{"compound": "Cl2OSU", "space_group": "R3m", "method": "MACE-MPA-0+D3(BJ) (machine-learned potential)", "remark": "doubtful: the cell and its end members may not have kept one structure", "energy of mixing from UO2Cl2 and US2Cl2 in the R-3m structure [meV/atom]": 42.50}
{"compound": "Cl4O3SU2", "space_group": "R3m", "method": "HISS+SOC", "remark": "doubtful: it includes the strain energy of another functional's geometry", "energy of mixing from UO2Cl2 and US2Cl2 in the R-3m structure [meV/atom]": 10.92}